{"formula": "Si(111), with one H on each top Si atom", "case": "etch step (*Si)3Si• + SF4(g) → (*Si)3SiF + SF3(g) (the dangling bond taking F from SF4), 1.15 nm² cell", "xc": "transition-state theory on HSE06-D3(BJ)//r2SCAN+rVV10 with a CCSD(T) cluster correction", "remark": "this method missed its lab check on barriers; semilocal DFT tends to lower or remove radicals' barriers", "log10 of the elementary-step rate per free surface site in s⁻¹ from the gas at p = 1 Torr and T = 25 °C": -5.0, "log10 of the elementary-step rate per free surface site in s⁻¹ from the gas at p = 1 Torr and T = 250 °C": -2.1, "log10 of the elementary-step rate per free surface site in s⁻¹ from the gas at p = 1 Torr and T = 600 °C": -0.4, "log10 of the rate constant in s⁻¹ for reaction from the adsorbed state at 25 °C": 3.4, "log10 of the rate constant in s⁻¹ for reaction from the adsorbed state at 250 °C": 7.5}